- MnCo (Pm-3m), +1.5% uniaxial strain along [001]: PBEsol+DMFT largest persistent d-electron local moment in the paramagnet 3.129 μB, max. d-shell μ_inst 3.386 μB
- Ta3MoN2 (P3m1), +3% biaxial strain in the (0001) plane: PBEsol average DOS within approximately ±0.2 eV of the Fermi level 0.493 states/eV per atom, E_strained − E_unstrained 25.56 meV per atom, mean in-plane stress (negative in compression) 10.87 GPa